crystal & symmetry & system & method & remark & work function [eV] \\
\hline
YNiP$_{2}$(100) surface & I$\bar{4}$m2, no. 119 & thickness t = 3.8 Å & r2SCAN+rVV10 & - & 4.01 \\
MgTi$_{5}$(11$\bar{2}$0) surface & P$\bar{6}$m2, no. 187 & thickness t = 8.8 Å & SG4 & - & 3.30 \\
Hf$_{4}$VN$_{4}$(110) surface & I4/m, no. 87 & thickness t = 4.9 Å & r²SCAN & - & 2.95 \\
La3N2S & P-3m1 & (11-20) surface, 7.6 Å film & vdW-DF3-opt1 & - & 2.79 \\
ZrPtGe(001) surface & Pnma, no. 62 & thickness t = 7.7 Å & r2SCAN+SOC & - & 4.02 \\
La$_{5}$IrGa$_{2}$(100) surface & Pbam, no. 55 & thickness t = 19.8 Å & HSE12s & - & 2.47 \\
Ag4CuAl3 & P2/m & (110) surface, 12.3 Å film & HSEsol & - & 4.59 \\
LaRhNiP$_{2}$(100) surface & P4/nmm, no. 129 & thickness t = 10.2 Å & HSE06 & - & 3.83 \\
NbAu$_{2}$(001) surface & I4/mmm, no. 139 & thickness t = 6.0 Å & HISS & - & 4.31 \\
LaInO(100) surface & P4/nmm, no. 129 & thickness t = 4.0 Å & GGA-PBEsol & doubtful & 2.87 \\
Cu$_{4}$Zn$_{4}$Al(110) surface & I4/mmm, no. 139 & thickness t = 11.0 Å & r²SCAN & - & 4.44 \\
NbMo$_{2}$Pt(110) surface & Ama2, no. 40 & thickness t = 8.2 Å & HSE06 & - & 4.34 \\